ScWAs3 in Pnma was studied in r2SCAN+rVV10, where its formation energy from the elements equals -0.41 eV atom⁻¹. Within r2SCAN+rVV10, LaSi3As5 in P2_1 is found to have a formation energy from the elements of -0.40 eV atom⁻¹. Mo3Al4B2 in Cmcm was studied in DFT (r2SCAN), where its formation energy from the elements equals -0.28 eV atom⁻¹. Ru7C in P6_3/mmc was studied in DFT (r2SCAN), where its formation energy from the elements equals 0.23 eV atom⁻¹. IrO2(NO2)(NO3) in P312 was studied in r2SCAN+rVV10, where its formation energy from the elements equals -0.30 eV atom⁻¹. YCuTe2 in P3m1 was studied in DFT (r2SCAN), where its formation energy from the elements equals -1.06 eV atom⁻¹. Pt3HgCd2 in Cmcm was studied in DFT (r2SCAN), where its formation energy from the elements equals -0.28 eV atom⁻¹. Co2GaB in Cmcm was studied in DFT (r2SCAN), where its formation energy from the elements equals -0.09 eV atom⁻¹.